Computed values

Formula, Symmetry, Case, Theory, Remark, Result
CaCu2SiS4, #121, same cell size and shape as SrCu2SiS4, HSE, -, theoretical smallest direct gap 2.672 eV
IrAl7, Cmmm, -, GGA-PBEsol, without LO-TO splitting, top optical phonon 381 cm-1
Y3GaN, Pm-3m, -0.8% uniaxial strain along [001], MACE-MPA-0 (machine-learned potential), -, volume 21.4 Å³/atom
ordered TaWSe3Te0.5S0.5, #8, -, r²SCAN+D3(BJ), -, theoretical band gap 0.00 eV